DFT results

Calculations on CaTiOsO6 in C2 with r2SCAN yield an E_coh (SOC) of 5.87 eV per atom.
Calculations on CsNiPO4·6H2O in F-43m with GW (G0W0@r²SCAN) yield a calculated E_g (direct) of 7.07 eV, a bandgap calculated with spin–orbit coupling (SOC) of 7.00 eV, an absolute energy difference between the majority- and minority-spin VBMs of 0.46 eV, a magnitude of the conduction-band-edge exchange splitting of 0.04 eV, a quasi-particle pole strength at the valence band top of 0.75 and a CBM quasiparticle weight Z of 0.88.
With r2SCAN, we obtain for Sc3RhPd2 in P4/mmm an optical dielectric constant (real part, 633 nm) of -4.2 and a dielectric loss factor ε″ at 633 nm wavelength of 8.0.
With r2SCAN, we obtain for HfTi2AlC in P4/mmm a ħω_p (intraband, unscreened) of 3.35 eV, a lowest principal unscreened plasma frequency of 3.21 eV, an energy of the lowest plasmon mode of 10.21 eV, a fraction of incident sunlight absorbed by an opaque specimen of 51 %, a visible transmittance T_vis at a film thickness of 10 nm of 20 % and a width of the hyperbolic frequency range of 0.00 eV.
With r2SCAN, we obtain for SrCo2Ga9 in P6/mmm a Sr-site V_zz of -1.15 ×10²¹ V/m², an EFG asymmetry parameter η at the Sr site of 0.00, a Sr quadrupolar coupling constant C_Q (absolute value) of 8.47 MHz, a maximum strontium nuclear quadrupole resonance (NQR) frequency of 1.41 MHz, a Co-site V_zz of -1.94 ×10²¹ V/m² and an EFG asymmetry parameter η at the Co site of 0.00.
With r2SCAN, we obtain for Ga2Al in Cmmm an average Bader volume per Ga atom of 18.4 Å3 and an average Bader volume per Al atom of 14.0 Å3.
With r²SCAN+U, we obtain for FeMoO4 in P21/c a hole mass 7° off the ab-plane normal of 11 m_0.
Calculations on TiZn2Ga in P4/mmm with r2SCAN yield a Ti-3d N(E_F) per eV per Ti atom of 1.02, a Zn-3d N(E_F) per eV per Zn atom of 0.011, a Ga-4s N(E_F) per eV per Ga atom of 0.004 and a Ga-4p N(E_F) per eV per Ga atom of 0.13.
Calculations on Tl3YAs2O6 in P-3m1 with r2SCAN yield a valence-band separation E_v1 − E_v2 of 0.00 eV.
With r²SCAN+U, we obtain for CuNpO4 in P21/c a ΔE_hull of 0.0 meV/atom, a crystallographic density D_x of 7.83 g/cm3 and a formation enthalpy with spin-orbit coupling of -2.376 eV per atom.
With r2SCAN, we obtain for Y3AlSi3 in Cmcm a first-neighbor distance r(Si–Si) of 2.43 Å, a minimum aluminum–silicon bond distance d_min of 2.65 Å and a minimum yttrium–silicon bond distance d_min of 2.97 Å.
With r2SCAN, we obtain for HoAcO3 in Pnma a minimum holmium–oxygen bond distance d_min of 2.24 Å and a minimum actinium–oxygen bond distance d_min of 2.48 Å.